HSE06 ΔSCF on r²SCAN+rVV10 geometries run on α-cristobalite SiO2 (101) with silanol number αOH = 4.9 nm⁻² (single silanols), Si atom (in a molecule with no bond to the surface; bonded to 3 H and N) of intact adsorbed SiH3(NiPr2), surface coverage 0.61 nm⁻² (remark: not checked against measurements) finished: Si 2p3/2 core-level shift with respect to gaseous SiH3(NiPr2) (its Si bound to 3 H and N) = 0.33 eV
optB88-vdW//rev-vdW-DF2 run on cyclo-CCHCH2CHCHCHCHCH adsorption structure on Cu(111) (remark: the same calculation in rev-vdW-DF2 missed its lab check) finished: formation energy with CH4(g) and H2(g) as reference states = 9.69 eV